## clean cobalt (0001) surface, ordered monolayer of the carboxylic acid C12H24O2 (R-COOH → RCOO* + ½ H2, R = undecyl), grafting density 3.81 molecules/nm², 1 per simulation cell
optB88-vdW on rev-vdW-DF2 geometries results
remark: not checked against measurements; uncertain by about 0.2 μB
change in the ferromagnetic slab's spin moment on coating: -0.1 μB per molecule